## Fe_4 on ML 1T-HfS₂, lowest form found, unreacted with the surface
r2SCAN+rVV10 results
remark: this method missed its lab check; rests on an intact structure that is metastable against reacting with the surface
energy required to break up into separate 2- and 2-atom clusters on the surface: 0.59 eV

## Rh_4 cluster on α-cristobalite SiO₂(101) (2.4 OSiMe3/nm², 2.4 OH/nm²), lowest form found, unreacted with the surface
r2SCAN+rVV10 results
remark: this method missed its lab check; may include a change of the surface itself; an atom lies within the surface; rests on an intact structure that is metastable against reacting with the surface
energy required to break up into separate 2- and 2-atom clusters on the surface: 2.40 eV